DFT results

1. SnP2O6F2 in P-3: SevenNet-0+D3(BJ) (machine-learned potential) formation energy per atom -2.24 eV per atom